Simulation summary

- Hf2PtS5 (space group P-1): r2SCAN+rVV10 formation energy from the elements -1.35 eV atom⁻¹
- aluminium orthoborate (space group C2/c): r2SCAN formation energy from the elements -2.90 eV atom⁻¹